rVV10 gives Mo4S5Se2Te [Pm] a volume of 20.3 Å³/atom.
PET-OMat-S (machine-learned potential) gives orthorhombic BaSr2Ga2Si2 [Immm, #71] a volume of 28.6 Å³/atom.
PET-OMat-S (machine-learned potential) gives tetragonal RhGa4Al [I4/mcm, #140] a shear modulus (Hill average) of 45.98 GPa, a Young's modulus (Hill average) of 117.7 GPa, an elastic constant C11 of 169.0 GPa, an elastic constant C12 of 27.25 GPa, an elastic constant C13 of 53.87 GPa and an elastic constant C33 of 204.1 GPa.
PBEsol+D3(BJ) gives the (010) surface of CdHgS2 [Pmc21] (7.2 Å film) (remark: doubtful: it includes the strain energy of another functional's geometry) a surface energy of 0.50 J/m2.
DFT (LDA) gives gallium-site cadmium (site 4 of 4) in tetragonal Ga7N2P5 [I-4m2, #119] (x_Cd = 14.3%) (remark: doubtful) a net spin moment of the cell of 0.158 μB and a largest spin moment on one atom of 0.057 μB.
DFT-r2SCAN gives orthorhombic ordered MgCo2As0.5P1.5 [Amm2, #38] a volume of 13.1 Å³/atom.
r²SCAN+D3(BJ)-ATM gives a neutral missing cadmium atom (site 2 of 4) in monoclinic ordered Cd0.5Zn0.5O [Cm, #8] (32-atom simulation cell) a net spin moment of the cell of 1.97 μB and a largest spin moment on one atom of 0.436 μB.
DFT-PBEsol gives Hf2ZrSiC4 [P3m1] a lowest optical phonon at the zone centre (negative if imaginary) of 60.44 cm⁻¹.
MGGAC predicts that a neutral Al vacancy (site 3 of 3) in Ga3Al3P4Sb2 [Cm] (36-atom cell) has a computed gap between filled and empty levels of 0.000 eV.
TASK gives phosphorus-site silicon in tetragonal AgZnPO4 [I-4, #82] (1/5 substitution) a net spin moment of the cell of 0.999 μB and a largest spin moment on one atom of 0.138 μB.
DFT-PBEsol predicts that monoclinic Na2NiPbO4 [P2/m, #10] has a largest spin moment on one atom of 1.548 μB.
r²SCAN+rVV10 predicts that antimony-site lithium in tetradymite-type Sb2SeTe2 (1/14 substitution) (remark: doubtful) has a substitution energy of -0.90 eV.